With DD-PBE0, we obtain for hydrogen interstitial (H_i) in a-In-Ga-Zn-O with In:Ga:Zn = 1:1:4 (S1 (156-atom structural model)) (remark: a learned potential made the glass; not checked against measurements) a position of the (+1/-1) defect level below the bottom of the conduction band (energetically most favourable site for each charge, hydride centres only at -1) of -0.47 eV and a trap depth below EC of the (+1/-1) level, with the energetically preferred site taken for each charge of -0.10 eV.